Simulation summary

formula  symmetry  case  functional  density of electronic states g(E) within roughly 0.4 eV on either side of the Fermi level [states/eV per atom]
Nb2WCrC2  P4mm  neutral C vacancy (next to 1 Cr and 5 Nb), 24-atom cell  HSE06  0.361
Ni4Sc3Ge4  #71  -  mBEEF  0.515
CrMoNb6  #139  Mn substituting for Cr, 1 in 4  HSE03  0.910
Y8Ge3TeSe4  R-3m  I substituting for Se (site 1 of 2), 1 in 8  r2SCAN+SOC  0.279
PdRh2  #164  neutral Rh vacancy, 27-atom cell  PBEsol  1.559
MgCaBa  #12  Na substituting for Ca, 1 in 12  TM  1.220
WV  #221  Mo substituting for vanadium, 1 in 16  r2SCAN  0.824
Al4InPt3Ca2  #115  Zn substituting for In, 1 in 4  PBEsol  0.470